Calculations on In2Ga5P7 [R3m] (+1.5% uniaxial strain along [1-100]) with PBEsol yield a hole effective mass mh* harmonically averaged over directions of 0.225 m0, an E_strained − E_unstrained of 1.692 meV/atom and a uniaxial stress σ (positive in tension) of 1.738 GPa. Calculations on ordered Rb0.5Na0.5LiO [Pmn21] (uniaxially strained by +1.2% along [001]) with r²SCAN yield a hole effective mass mh* harmonically averaged over directions of 2.187 m0. With PBE, we obtain for PbB2GeO6 [R-3] a hole effective mass mh* harmonically averaged over directions of 1.642 m0. With PBEsol, we obtain for TlScSSe [R3m] a hole effective mass mh* harmonically averaged over directions of 0.253 m0. Calculations on Sn3ZnO4 (tin zinc oxide) [R3m] with LDA (remark: doubtful) yield a hole effective mass mh* harmonically averaged over directions of 1.374 m0. Calculations on an ultrathin sheet of ordered PbS0.5Se0.25Te0.25 with PBE yield a hole effective mass mh* harmonically averaged over directions of 0.309 m0. With PBEsol, we obtain for ordered GaP0.2As0.8 [Cm] a hole effective mass mh* harmonically averaged over directions of 0.116 m0. Calculations on Cd5ZnS6 (cadmium zinc sulfide) [R3] (biaxial ε∥ = -3%, (0001) plane) with PBE yield a hole effective mass mh* harmonically averaged over directions of 0.367 m0. Calculations on ordered CsI0.5Br0.5 [Fm-3m] with PBEsol (remark: doubtful) yield a hole effective mass mh* harmonically averaged over directions of 1.028 m0. Calculations on PbF2 (lead fluoride) [Fm-3m] ((001) plane strained biaxially by +2.4%, remaining dimensions unchanged) with vdW-DF (remark: doubtful) yield a hole effective mass mh* harmonically averaged over directions of 2.829 m0. Calculations on ordered PbHf0.5Ti0.5O3 [Fm-3m] with PBE yield a hole effective mass mh* harmonically averaged over directions of 0.451 m0. With mBJ, we obtain for GeSiO4 [Cmmm] (+1% biaxial strain in the (001) plane) a hole effective mass mh* harmonically averaged over directions of 1.500 m0. Calculations on LaLuAl2O6 [I-42m] (+2% uniaxial strain along [110]) with PBEsol (remark: doubtful) yield a hole effective mass mh* harmonically averaged over directions of 2.774 m0. Calculations on Al4As3Sb [Cm] (+1.5% biaxial strain in the (010) plane) with LDA yield a hole effective mass mh* harmonically averaged over directions of 0.221 m0, an E_strained − E_unstrained of 4.758 meV/atom and a mean in-plane stress σ∥ (positive = tensile) of 2.111 GPa. With PBE, we obtain for ordered InGa0.5Al0.5O3 [Cm] a hole effective mass mh* harmonically averaged over directions of 2.772 m0. With PBE, we obtain for BaO2 (barium oxide) [Pnma] (pressure: 4.5 GPa) (remark: doubtful) a hole effective mass mh* harmonically averaged over directions of 2.410 m0. With PBE, we obtain for ordered Mg0.2Zn0.8S [R3m] a hole effective mass mh* harmonically averaged over directions of 0.472 m0, a G_Hill of 28.94 GPa, a Young's modulus E in the Hill approximation of 75.72 GPa, an elastic stiffness constant C11 of 108.0 GPa and an elastic stiffness constant C12 of 49.50 GPa. With PBEsol, we obtain for Sc2AlN3 (scandium aluminum nitride) [C2/m] a hole effective mass mh* harmonically averaged over directions of 0.391 m0. Calculations on MgVAsO6 [Cm] (uniaxially strained by +1.5% along [001]) with PBEsol (remark: doubtful) yield a hole effective mass mh* harmonically averaged over directions of 4.819 m0. With LDA, we obtain for Se [P3121] (remark: doubtful: the gap is so narrow that the bands may be inverted) a hole effective mass mh* harmonically averaged over directions of 0.122 m0. Experiment gives Se (P3121) a hole mass of 1.4 m_e (trigonal, density-of-states). With GFN1-xTB (tight binding), we obtain for B1 AgBr (remark: doubtful) a hole effective mass mh* harmonically averaged over directions of 0.695 m0. Measurements on AgBr (Fm-3m) find a hole mass of 1.71 m_e (single crystal, polaron mass; one of two values from band anisotropy, cyclotron resonance). With revPBE+D3(BJ), we obtain for Sr2BN2Br [R-3m] ((0001) plane strained biaxially by -3%, remaining dimensions unchanged) (remark: doubtful) a hole effective mass mh* harmonically averaged over directions of 3.008 m0. Calculations on KNbO3 (potassium niobium oxide) [P4mm] (uniaxially strained by -0.75% along [110]) with PBEsol (remark: doubtful) yield a hole effective mass mh* harmonically averaged over directions of 1.492 m0. Calculations on ordered AlAs0.5Sb0.5 [P3m1] with PBE yield a hole effective mass mh* harmonically averaged over directions of 0.228 m0, a G_Hill of 33.20 GPa, a Young's modulus E in the Hill approximation of 83.12 GPa, an elastic stiffness constant C11 of 103.8 GPa and an elastic stiffness constant C12 of 35.63 GPa.